Computed values

compound & symmetry & case & method & remark & result \\
\hline
ZrTi3Li4 & I4mm & - & PET-OMat-S (machine-learned potential) & - & polycrystalline transverse sound velocity 2.433 km/s; Θ$_D$ (elastic) 299.8 K \\
ScVNO & #160 & - & DFT-PBEsol & doubtful & lattice constant a 3.008 Å; lattice parameter c 14.85 Å; D$_{calc}$ 5.387 g/cm^3; mean distance to the closest neighbouring atom 2.091 Å; minimum interatomic distance 2.023 Å \\
Nd3InN & Pm-3m & - & MACE-MPA-0 (machine-learned potential) & - & ΔE$_f$ -0.89 eV atom⁻¹ \\
Bi$_2$FeAlO$_6$ & #146 & neutral interstitial fluorine atom ($\mathrm{F_{i}}$), 30-atom supercell, elemental reference states & DFT-PBE & - & formation energy E$_f$ 0.23 eV \\
Zr$_2$InC MAX phase & #194 & neutral indium vacancy (VIn), 32 atoms per supercell & DFT-PBEsol & - & mean density of states in a window of roughly ±0.4 eV centred on E$_F$ 0.424 states/eV per atom \\
Sn$_2$SiGe$_3$ (11-20) surface & #156 & 4.2 Å thick hydrogen-passivated film & PBE+D3 & - & ionization energy 4.68 eV \\
trirutile magnesium ditantalate (0 0 1) surface & - & slab thickness = 18.4 Å & DFT-PBEsol & - & electron affinity (EA) 4.83 eV \\
ordered AlAs$_{0.5}$Sb$_{0.5}$ & #3 & gallium dopant on an aluminum site (GaAl) (site 2 of 2), sublattice concentration 1/12 & DFT-PBEsol & - & energy of substitution 0.14 eV \\
PtPdSe4 & P21/c & (010) surface, 5.9 Å film & DFT-PBE & - & calculated direct band gap 1.061 eV \\
Rb & Im-3m & neutral O interstitial, 32-atom cell, from the pure elements & DFT-PBEsol & - & formation energy E$_f$ -2.98 eV \\
NbMoS$_4$ & #12 & atomically thin sheet, 1 monolayer & PBE+D3(BJ) & - & mean distance to the closest neighbouring atom 2.422 Å; out-of-plane distance between the outermost atoms 3.135 Å; lattice constant a 3.245 Å; unit cell dimension b 5.624 Å \\
aluminium trichloride & #12 & zinc dopant on an aluminum site (ZnAl), biaxial ε$_∥$ = -1.5% on (001), 12.5% Zn & PBE+D3(BJ) & - & lattice constant a 5.846 Å; unit cell dimension b 10.12 Å; lattice parameter c 6.161 Å; ⟨d⟩ from the doped site to its 6 NNs 2.413 Å; lattice volume change on a per-atom basis 0.080 % \\